DFT results

- tetragonal (P42/nmc) phase of HfO2 doped with Gd on 6.25% of cation sites, with 1.56% of the O sites vacant for charge compensation, clamped to the polar phase's (001) plane at +1% biaxial strain, in its own lowest orientation, one quasi-random Hf30Gd2O63 cell: DFT (PBEsol) (remark: the same calculation in r2SCAN+rVV10 missed its lab check; the tetragonal cell is distorted, and is tetragonal only on average) relative energy with respect to the ferroelectric Pca2_1 film 5.4 meV per formula unit
- regular Al-O bond near the interface of Al2O3 on Si(001), 1.8 Å into the amorphous Al2O3 from interface 1, the upper (001) face of Si against Al2O3, total charge 0, reaction: Al-O + H2O → Al-OH + H-O: HISS (remark: one path at one site in one model; an end point may not be fully relaxed; more than one step, with one saddle converged; not checked against measurements) TS energy referenced to the separated reactants, neutral site and gas-phase H2O 0.38 eV
- vacancy-compensated Ba-doped Pca2₁ ZrO2, Ba on 6.25% of cation sites and vacancies on 3.12% of O sites, (001) film at +2% biaxial strain, one quasi-random Zr30Ba2O62 cell, lowest unconstrained path found for polarization reversal in 32 formula units: DFT (PBEsol) (remark: not checked against measurements) ferroelectric switching energy barrier 37.9 meV per formula unit
- Ti at the coherent interface of Rh(111) with Ru(0001), most stable site, one solute atom per 0.75 nm², matched at 1:1 surface cells, rotated by 0°, Ru strained by -0.6% and -0.6%: r2SCAN meta-GGA (remark: an idealized interface, with no sites tried inside the Ru) solute-to-nearest-Rh distance for the Ti solute 2.66 angstrom, Bader charge of the titanium solute 1.55 e, Voronoi volume of the Ti solute 13.6 Å3